Q: What does DFT (r2SCAN) give for NbTaIr6 (P-6m2)?
A: The mean atomic volume is 15 A^3/atom.

Q: What does PET-OMat-S (machine-learned potential) give for Ni$_3$Co (P6$_3$/mmc, hexagonal)?
A: The mean atomic volume is 11 A^3/atom.

Q: What does DFT-PBEsol give for LaSb2O4Cl (P4/mmm)?
A: The mean atomic volume is 16 A^3/atom.

Q: What does DFT (r2SCAN) give for B$_2$Al$_5$P$_7$ (R3m, rhombohedral) (at 6 GPa)?
A: The mean atomic volume is 17 A^3/atom.

Task: estimate the r2SCAN+rVV10 result for Ta$_2$Cr (I4/mmm, tetragonal).
Answer: mean atomic volume 16 A^3/atom

Task: estimate the PET-MAD-S 1.6 (machine-learned potential) result for Y$_2$Ga$_2$Se (R$\bar{3}$m, rhombohedral) (-1.5% biaxial strain in the (0001) plane).
Answer: mean atomic volume 22 A^3/atom

Q: What does DFT (LDA) give for TiSnPtS6 (R3) (+2% biaxial strain in the (0001) plane) (remark: doubtful: it relaxed to a cell whose proportions differ from the given one's by over 8%)?
A: The mean atomic volume is 20 A^3/atom.

Q: What does DFT-PBEsol give for SrNi$_2$Ge$_2$ (I4/mmm, tetragonal)?
A: The mean atomic volume is 17 A^3/atom.

Task: estimate the PET-MAD-S 1.6 (machine-learned potential) result for Mg3Hg2Te5 (I-4m2).
Answer: mean atomic volume 34 A^3/atom

Task: estimate the r2SCAN+D3(BJ) result for LuBiO$_4$ (P2$_1$/c, monoclinic).
Answer: mean atomic volume 13 A^3/atom

Task: estimate the SCAN result for K$_2$TiPoO$_6$ (Fm$\bar{3}$m, cubic).
Answer: mean atomic volume 13 A^3/atom

Q: What does LAK give for GaPbBi$_2$ (Fm$\bar{3}$m, cubic)?
A: The mean atomic volume is 32 A^3/atom.